First-principles data

compound  space group  case  functional  result  observed
hexagonal PtSrP  #194  -  GGA-PBEsol  formation energy -1.12 eV per atom  -
orthorhombic In2SrO4  #62  -  HSE  theoretical band gap 3.49 eV  band gap 3.6 eV (tunnel structure)
trigonal Ga2GeSb2Te7  #164  on the lattice of Sc2GeSb2Te7  r²SCAN  theoretical band gap 0.00 eV  -
AlB2-type ZrB2  -  -  N12-SX  density of states within about 0.2 eV of the Fermi energy 0.085 states/eV per atom  -